Y3Co2Pd (P4/mmm) | r²SCAN | Y 4d orbital occupancy per atom: 2.2 | barycentre of the filled part of the Y 4d band referenced to the Fermi energy: -1.92 eV | Co 3d orbital occupancy per atom: 7.8 | barycentre of the filled part of the Co 3d band referenced to the Fermi energy: -1.77 eV | Pd 4d orbital occupancy per atom: 9.3 | barycentre of the filled part of the Pd 4d band referenced to the Fermi energy: -3.44 eV
calcium iridium oxide Ca2IrO4 (I41/acd) | r²SCAN | DOS at the Fermi level: 0.31 per eV per atom